DFT results

formula  case  theory  result
AlN  Zn–Zn complex (Zn(Al)–Zn(Al)), charge -1, spin 1/2, about Cs symmetry, nucleus: N with 3 Al at 1.85 to 1.87 Å and 1 Zn at 2.04 Å, 3.12 Å from the atom with the most spin  DD-PBE0 on HSE06 geometries  isotropic ¹⁴N hyperfine coupling a 8.07 MHz; axial ¹⁴N hyperfine coupling b (A∥ = a + 2b) 6.32 MHz; quadrupole coupling eQVzz/h of ¹⁴N 1.36 MHz; net spin on the atom (in its Voronoi cell) 0.121 electrons
GaN  Cd–Al complex (Cd(Ga)–Al(Ga)), charge 0, spin 1/2, about Cs symmetry, nucleus: N with 3 Ga at 1.94 to 1.95 Å and 1 Cd at 2.26 Å, with the most spin  HSE06 hybrid DFT  isotropic ¹⁴N hyperfine coupling a 21.1 MHz; axial ¹⁴N hyperfine coupling b (A∥ = a + 2b) 27.8 MHz; quadrupole coupling eQVzz/h of ¹⁴N 3.88 MHz; field-gradient asymmetry η 0.04; net spin on the atom (in its Voronoi cell) 0.578 electrons; net s spin on the atom (in its PAW sphere) 0.015 electrons